At the HSE06 level, interstitial Si in wurtzite ZnO (P63mc) (remark: this charge state isn't settled) shows a nearest-neighbour distance d_NN of Si (neighbour: O), charge +4 of 1.64 Å.

According to HISS, a near-interface Si vacancy in HfO2/Si(001) (1.7 Å into the Si from interface 1, the upper (001) face of Si against HfO2, at a site bonded to 4 Si, Fermi level at the VBM of Si, against Si) (remark: one site in one model; the carrier is trapped on other atoms nearby; not checked against measurements) has a defect formation energy in charge state -2 of 6.31 eV.

According to ωB97M-V without VV10//ωB97X-D3(BJ), gaseous SiCpF2 (name: (cyclopentadienyl)difluorosilicon) has a dipole moment of 1.90 D.

At the r2SCAN+rVV10 level, the reaction Si-O + HF → Si-F + H-O of one molecule with one Si-O bond in SiOₓ (amorphous, x = 1.75, cell formula Si40O70) (at one 1.63 Å bond picked for a low product, with the attacked Si bonded to 4 O, and the leaving O to 2 Si at an angle of 139° to the bond, in the product) (remark: the glass is a bond-switching model) shows a Bader charge on the attacked Si atom of 3.28 e, a leaving O Bader charge of -1.46 e, a Bader charge of the fluorine from the molecule of -0.85 e and a Bader charge of the transferred hydrogen of 0.65 e.